| compound | symmetry | system | method | result |
|---|---|---|---|---|
| LaPt4Al2 | I4/mmm | - | GGA-PBEsol | V/N 17.1 Å³/atom |
| W4CuAgGa2 | Pm | -1.5% equibiaxial strain in (001) | r²SCAN | maximum first-shell Ga–neighbour separation r_max 3.132 Å; ε⊥ (normal to the (001) plane) 1.436 % |
| Ge2H6O2S | Cmcm | uniaxial [010] strain of -1.5% | MS0 | conduction-band effective mass 0.80 m_e |
| Pt4Ni5 | I4/mmm | +0.8% equibiaxial strain in (001) | GGA-PBEsol | ε⊥ (normal to the (001) plane) -0.973 % |
| TiW2NiSi4 | Pm | +2.4% [010] uniaxial strain, lateral dimensions fixed | r²SCAN | density of states N(E) averaged over approximately EF ± 0.2 eV 0.623 states/eV per atom |
| Pd6CuAu | P2/m | on the lattice of Ni6CuAu | r²SCAN | average nearest-neighbor distance 2.490 Å; average distance from the Pd site to its 12 nearest neighbors 2.547 Å |
| Pb5SnS5Te | P3m1 | - | GGA-PBEsol | density of states N(E) averaged over approximately EF ± 0.4 eV 0.090 states/eV per atom |
| Sn4SeS3 | Pm | -3.6% biaxial strain in the (010) plane | GGA-PBEsol | elastic strain energy 14.99 meV per atom; average in-plane stress (tensile positive) -2.969 GPa |
| Mn2HgC | R-3m | - | optB86b-vdW | density of states N(E) averaged over approximately EF ± 0.2 eV 0.547 states/eV per atom; mean carrier speed at the Fermi energy 2.909 10⁵ m/s; spin polarization near the Fermi level -47.00 %; maximum local spin moment 2.380 μB |
| CrTe2 | C2/m | up-up-down spin configuration | r2SCAN+SOC | density of states N(E) averaged over approximately EF ± 0.4 eV 0.495 states/eV per atom; maximum local spin moment 3.013 μB; largest single-atom μ_orb (magnitude) 0.013 μB |
| MgZn5Te6 | P3m1 | - | GGA-PBEsol | V/N 28.8 Å³/atom |
| AgH2OCl | Pmma | - | GGA-PBEsol | Hill-averaged shear modulus GH 5.39 GPa; modulus of elasticity (Hill average) 15.43 GPa; Poisson's ratio (Voigt–Reuss–Hill average) 0.430; longitudinal wave velocity of the polycrystalline aggregate 3.295 km s⁻¹; speed of sound (shear waves, polycrystal) 1.155 km s⁻¹ |